DFT results

Ni4As3Bi (Pmm2, no. 25) by DFT-PBE → lowest q = 0 optical phonon frequency ν_opt (minus sign if imaginary) -30.36 1/cm